DFT results

Formula & Symmetry & Functional & Remark & Enthalpy of mixing ΔH_mix from the I-4 end members In5As4Sb and In5P4Sb [meV per atom] \\
\hline
In5As2P2Sb & P1 & hybrid DFT (HSE06) & doubtful: it includes the strain energy of another functional's geometry & 1.512 \\